First-principles data

## HfCl4 on fluorinated monoclinic HfO2(-111) with 18.3 F/nm², coverage 0.76 per nm², intact
RPA@PBEsol//r²SCAN+rVV10 results
remark: not checked against measurements; partly dissociated, with a bond stretched by over 18%; the surface is metastable, as it has a lower form; a bond of the surface opens
adsorption energy (negative if bound): -0.88 eV

## SiH2Cl2/CoSi2(110) with mixed Co/Si termination
rev-vdW-DF2 results
remark: this method missed its lab check; some starts fell apart, so it may be short-lived
adsorption energy (negative if bound): -0.43 eV
formation energy (against HCl(g), SiH4(g) and H2(g)): -2.02 eV

## MoF6 adsorbed on Mo(110) precovered with 5.3 NH per nm², 1.12 nm² cell
rev-vdW-DF2 results
remark: this method missed its lab check on clean surfaces; the layer rearranges into a higher form than its reference, and a lower one may exist
adsorption energy (negative if bound): -2.57 eV
change in adsorption energy from the clean surface (positive if weaker): 0.03 eV

## Ru(0001) with adsorbed CF2CO
RPBE//rev-vdW-DF2 results
remark: the same calculation in rev-vdW-DF2 missed its lab check
adsorption energy (negative if bound): -2.18 eV
formation energy (against H2O(g), CH4(g), HF(g) and H2(g)): 4.81 eV

## NH3 adsorbed on fluorinated MgO(111), with 13.1 bridging F per nm², coverage 1.09 per nm², intact
RPBE-D3//r²SCAN+rVV10 results
remark: not checked against measurements
adsorption energy (negative if bound): -0.12 eV

## α-quartz SiO2(0001) with 9.7 F per nm² and adsorbed HF, coverage 0.70 per nm², intact
RPBE-D3//r²SCAN+rVV10 results
remark: not checked against measurements
adsorption energy (negative if bound): -0.18 eV

## NiCp2 adsorbed on bare TiN(100), coverage 0.86 per nm², intact
vdW-DF2 results
remark: the same calculation in r2SCAN+rVV10 missed its lab check; at best metastable, as a reacted form is lower in r2SCAN+rVV10
adsorption energy (negative if bound): -0.70 eV

## H/Si(100)-p(2×2) (bare surface, buckled dimers), coverage 0.85 per nm²
HSE06-D3//r²SCAN+rVV10 results
remark: the same calculation in r2SCAN+rVV10 missed its lab check
adsorption energy (negative if bound): -3.16 eV
adsorption energy (against half a free H2 molecule): -0.89 eV

## 1,3-diisopropyltriazene adsorbed on hydroxylated α-Al2O3(0001), with 15.3 bridging OH per nm², coverage 0.73 per nm², intact
rev-vdW-DF2//r²SCAN+rVV10 results
remark: not checked against measurements
adsorption energy (negative if bound): -1.04 eV

## SiH2(NHtBu)2 adsorbed on β-Si3N4(0001) with 6.0 F and 6.0 NH per nm², coverage 0.67 per nm², intact
ωB97M-V//r²SCAN+rVV10 results
remark: not checked against measurements
adsorption energy (negative if bound): -0.79 eV

## Al(acac)I2 adsorbed on Al/Sc-terminated Al3Sc(111), acac: acetylacetonate
r²SCAN+rVV10//rev-vdW-DF2 results
remark: the same calculation in rev-vdW-DF2 missed its lab check
adsorption energy (negative if bound): -2.29 eV
formation energy (against Al(s), CH4(g), H2O(g), HI(g) and H2(g)): -0.43 eV

## MgCp2 adsorbed on Ir(111), with a quarter layer of O in fcc hollows (2×2), coverage 0.98 per nm², intact
rev-vdW-DF2 results
remark: not checked against measurements; partly dissociated, with a bond stretched by over 18%
adsorption energy (negative if bound): -2.03 eV

## CF2/a-Si2N2O (surface groups per nm²: 1.7 NH2, 3.4 OH, 3.4 NH), coverage 0.85 per nm², intact
RPBE-D3//r²SCAN+rVV10 results
remark: not checked against measurements; one small patch, and a learned potential made the glass; the surface is metastable, as it has a lower form; at best metastable, as a reacted form is lower in r2SCAN+rVV10
adsorption energy (negative if bound): -0.61 eV

## TiCl4 adsorbed at the bare (100) facet of TaC, coverage 0.78 per nm², intact
r²SCAN+rVV10 results
remark: this method missed its lab check
adsorption energy (negative if bound): -4.72 eV

## MeNH2 adsorbed on hydroxylated monoclinic ZrO2(-111), with 4.5 bridging OH per nm², coverage 0.75 per nm², intact
RPBE-D3//r²SCAN+rVV10 results
remark: not checked against measurements; a bond of the surface opens
adsorption energy (negative if bound): -1.29 eV